DFT results

Crystal & Case & Theory & Remark & Result \\
\hline
W_4/m-HfO2(-111) with 2.3 terminal OH/nm² and 2.3 bridging OH/nm² & - & r2SCAN+rVV10 & this method missed its lab check; reactions weren't searched for, so a lower one may exist & energy difference E(surface bonds broken) − E(lowest intact form) -1.66 eV \\
a-InGaZnO (In:Ga:Zn = 3:1:1) & O atom (bonded to 2 In and 2 Zn; 2.36 Å from the defect) at an O vacancy holding one H (charge -1; as H on metal; the missing O was bonded to 2 In and 2 Zn; nearest metals Zn at 1.7 Å, In at 1.9 Å, Zn at 2.2 Å, In at 2.4 Å and Zn at 3.3 Å) & LAK on r2SCAN geometries & such values missed their lab check; a learned potential made the glass; it may ionize in a larger cell; metals trap two of the electrons, and in HSE06 such forms are almost never as stable as charge +1 & C_Q (e²qQ/h) of ¹⁷O 1.50 MHz \\
otherwise clean GaAs(110), strained by −1.5% in its plane & reaction H* + H* → H2(g) (recombinative desorption) at two bonded surface atoms (Ga-H and As-H), 1.31 nm² cell & RPBE//r2SCAN+rVV10 & r2SCAN+rVV10 missed its lab check on barriers; a higher saddle may lie on the way & forward reaction barrier, Ea,fwd 1.24 eV; reverse activation barrier measured from the adsorbed final state 1.37 eV \\
germanium (Ge) & Cu on a lattice site, at the measured lattice, charge 0, spin 1/2, about Cs symmetry, nucleus: Ge with 4 Ge at 2.45 to 2.48 Å, 3.95 Å from the atom with the most spin, mean of 2 alike & DD-PBE0 on HSE06 geometries & probably depends on the cell's size; sensitive to the k-mesh & spin-up minus spin-down electron count in the atom's Voronoi cell 0.014 electrons \\
Ga at the bcc Mo Σ13 (510)[001] symmetric tilt boundary & Mo substitutional site, 1.3 Å off the boundary plane, 1 solute/0.76 nm² & DFT (r2SCAN) & this method missed its lab check & segregation energy relative to a substitutional site in bulk Mo (negative = favorable segregation) -0.67 eV \\
sinoite (disilicon dinitride oxide) & interstitial Cr (Cr_i) diffusion, path: the lowest for long-range travel along one line, charge +1 & hybrid DFT (HSE06) & the supercell may bias an open shell's anisotropy; not checked against measurements & rate of change of the diffusion barrier with equibiaxial tensile strain in the (001) plane -84 meV/%; strain derivative of the migration barrier for uniaxial stress along [100] (tensile strain positive) 5 meV/% \\
normal As–As bond plus 2 extra F atoms near the interface of Al2O3 with As-terminated In0.5Ga0.5As(001) & site in In0.5Ga0.5As, distance to interface 2 = 1.2 Å, lower (001) face with As termination, next to Al2O3 & DFT (r2SCAN) & one site in one model; shallow levels aren't counted; the passivant doesn't stay bonded at the defect; includes a wider rearrangement of the stack & stable charge state q at EF = EV (In0.5Ga0.5As) -1 e; thermodynamically stable charge state at EF = E_CBM in In0.5Ga0.5As -2 e \\
aqueous-phase [Mn(C6H5O2)(H2O)4]+ & octahedral, sextet, ligand bound by 1 phenolic O and 1 phenolic OH, protonated at coordinated phenolic O; ligand, in any protonation state: catecholate & ωB97M-V/SMD//B3LYP-D4 with no outer waters & - & orbital energy of the HOMO -7.728 eV; lowest virtual orbital energy εL (possibly a diffuse state) 0.427 eV; continuum solvation energy -360.2 kJ mol⁻¹; dipole moment about the center of mass 18.00 D \\